First-principles data

B1 rubidium fluoride (001) surface, 16.8 Å thick film by DFT-PBEsol => mean distance to the nearest neighbour 2.779 Å, distance between the film's outermost nuclei 14.03 Å, shortest distance between two atoms 2.755 Å
In2CS (11-20) surface [P3m1, #156], 7.6 Å thick film by DFT-PBEsol => mean distance to the nearest neighbour 2.232 Å, distance between the film's outermost nuclei 6.040 Å, shortest distance between two atoms 2.090 Å
AgCuAl3 (11-20) surface [P3m1, #156], 6.3 Å thick film by DFT-r2SCAN => mean distance to the nearest neighbour 2.533 Å, distance between the film's outermost nuclei 4.634 Å, shortest distance between two atoms 2.455 Å
dhcp gold (0001) surface, 7.2 Å thick film by DFT-PBEsol => mean distance to the nearest neighbour 2.866 Å, distance between the film's outermost nuclei 4.776 Å, shortest distance between two atoms 2.866 Å